{"compound": "LiAlTe₂O₈", "space_group": "C2/m", "system": "on the lattice of LiAlSe2O8", "method": "DFT-HSE06", "computed smallest direct gap [eV]": 3.152}